First-principles data

Compound & Symmetry & System & Functional & Remark & Result \\
\hline
adsorbed GeCl4 on β-Si3N4(0001) with surface densities of 6.0 nm⁻² NH2 and 6.0 nm⁻² NH & - & 0.67 intact molecules per nm² & rev-vdW-DF2//r²SCAN+rVV10 & not checked against measurements; a bond of the surface opens & adsorbate binding energy E_b (more negative = stronger binding) -0.45 eV \\
adsorbed AsH3 on clean MgO(100) & - & 0.71 intact molecules per nm² & RPBE-D3//r²SCAN+rVV10 & not checked against measurements & adsorbate binding energy E_b (more negative = stronger binding) -0.40 eV \\
amorphous InGaZnO4 cooled from the melt at 3 K/ps & - & O atom (bonded to 2 In and 1 Ga; to 2 In and 2 Ga without the defect; 3.31 Å from the defect) at an O vacancy (charge +2; the missing O was bonded to 1 In, 1 Ga and 2 Zn; nearest metals Zn at 1.8 Å, Zn at 1.8 Å, Ga at 2.7 Å, In at 3.0 Å and Zn at 3.0 Å) & HSE06 on r²SCAN geometries & such values missed their lab check; a learned potential made the glass; includes a lasting rearrangement of the glass & ¹⁷O QCC (C_Q) 3.00 MHz \\
pristine tungsten (110) substrate & - & C atom (bonded to H, N and C) of intact adsorbed pyridine, adsorption density 0.88 nm⁻² & r²SCAN ΔSCF on r²SCAN+rVV10 geometries & its lab check passed, but had no case like this & C 1s core-level binding energy relative to E_F (calibrated against one experimental peak) 285.17 eV \\
diamond cubic Si & - & substitutional Pb atom, neutral charge state & r2SCAN & - & Pb displacement from the ideal lattice site 0.00 Å \\
gaseous Hf(O)H⁺ & - & triplet, rearranged, cation of: hydridooxohafnium & PBE0-D3(BJ)//ωB97X-D3(BJ) & - & ΔE_elec(singlet − triplet) 0.24 eV \\
Cu_Ga-H complex near the a-Al2O3/a-InGaZnO4 interface & - & within non-crystalline InGaZnO4, 1.9 Å from interface no. 1 & HSE06 & one site in one model; shallow levels aren't counted; includes a wider rearrangement of the stack; its depth differs with its charge & stable defect charge at E_F − E_V = 0, with E_V that of a-InGaZnO4 3 e; equilibrium defect charge in the n-type limit, E_F = E_C of amorphous InGaZnO4 0.00 e \\
hydroxylated monoclinic HfO2(-111), with 2.3 terminal OH and 2.3 bridging OH per nm² & - & recoil ejection of OH from the surface, whole OH group kicked along the outward surface normal, 1 O–Hf bond to the surface, group's O atom 0.57 Å below the topmost atom, 1.31 nm² cell, 0 K & RPBE on r²SCAN geometries & not checked against measurements & single-point removal energy of neutral OH with no geometry optimization 5.52 eV \\
gas-phase dissociation Mo(NtBu)2(NH2)2⁺ → Mo(NtBu)2(NH2) + NH2⁺ & - & - & ωB97M-V//ωB97X-D3(BJ) & not checked against measurements & energy change on dissociation at 0 K 7.18 eV \\
Cl-covered Si(001)-2×1 & - & reaction SiH4(g) + Cl* → SiH3* + HCl(g) (exchange with a surface group; the two bonds swap partners) at a surface Ge atom next to Ge, 2.36 nm² cell & transition-state theory on rev-vdW-DF2//r²SCAN+rVV10 & not checked against measurements; other bonds change too & log10(rate/s⁻¹) per free site from the gas at 1 Torr, 400 °C -7.4; log10(rate/s⁻¹) per free site from the gas at 1 Torr, 600 °C -4.9; log10(rate/s⁻¹) per free site from the gas at 1 Torr, 800 °C -3.3; log10(rate/s⁻¹) per free site from the gas at 1 Torr, 1000 °C -2.2 \\
Ga2O3 in the amorphous phase & - & O atom (neighbours Ga at 1.77 Å (which has 4 O), Ga at 1.80 Å (5 O)), defect-free, melt-quenched sample 4, broadened by 1 eV, energy scale aligned to the experimental peak of ZnO & r²SCAN with a full core hole & such values missed their lab check; a learned potential made the glass & X-ray absorption onset E_onset at the O K edge (0.25 Mb criterion) 531.93 eV; center of mass of the O K-edge XAS spectrum between 528 and 548 eV 538.78 eV; O K-edge XANES peak energy (peak 1 of 3) 533.7 eV; O K-edge NEXAFS peak energy (2nd peak out of 3) 539.4 eV; energy position of peak 3 of 3 in the O K-edge absorption spectrum 544.2 eV \\
zinc-blende GaAs & No. 216 & K in an interstitial position & HSE06 & - & distance between K and its nearest neighbor Ga in the +1 charge state 2.69 Å \\
reaction OH* → H* + O* on N-terminated ε-TaN(10-11) & - & - & rev-vdW-DF2 & - & stretched O-H bond length in the TS geometry (bond breaking) 1.29 Å; abs(ν_imag) at the TS, rigid slab 1484 cm-1; net charge on the adsorbate at the saddle point (Bader partitioning) -0.65 e; E_ZPE(TS) − E_ZPE(IS) -0.14 eV \\
a-InGaZnO (In:Ga:Zn = 1:1:2) & - & O atom (neighbours Ga at 1.83 Å (which has 4 O), Zn at 2.16 Å (5 O), Zn at 2.18 Å (5 O), In at 2.19 Å (5 O); 3.35 Å from the defect) at an O vacancy (charge +2; the missing O was bonded to 2 In and 2 Zn; nearest metals Zn at 1.7 Å, In at 2.6 Å, Ga at 3.0 Å, Zn at 3.1 Å and Zn at 3.2 Å), broadened by 1 eV, energy scale aligned to the experimental peak of ZnO & r²SCAN with half a core hole & such values missed their lab check; a learned potential made the glass; includes a lasting rearrangement of the glass & X-ray absorption onset E_onset at the O K edge (0.25 Mb criterion) 531.58 eV; center of mass of the O K-edge XAS spectrum between 528 and 548 eV 538.51 eV; O K-edge XANES peak energy (peak 1 of 4) 534.5 eV; O K-edge NEXAFS peak energy (2nd peak out of 4) 537.1 eV; energy position of peak 3 of 4 in the O K-edge absorption spectrum 542.3 eV; E_peak (O K-edge XAS, peak 4 of 4) 544.7 eV \\
third intermediate in the aqueous cleavage of the Si-N bond of Si(OSiH3)(NH2)2-NHSiH3 (a cluster model of silicon oxynitride) by H3PO4 & - & 3 further explicit waters, etchant at 1 mol/L, associative path; at this point: adduct & ωB97M-V/SMD//B3LYP-D4 & - & bond order (Wiberg) of the Si–N linkage to the departing fragment 0.68; net atomic charge of the silicon centre from intrinsic atomic orbitals 1.75 e; leaving-nitrogen IAO charge -1.20 e \\
gaseous NiH⁻ & - & triplet, anion of: nickel monohydride & ωB97X-D3(BJ) & a ground state's spin is unsure & ZPE correction 0.092 eV; harmonic frequency ω_e 1492 cm-1 \\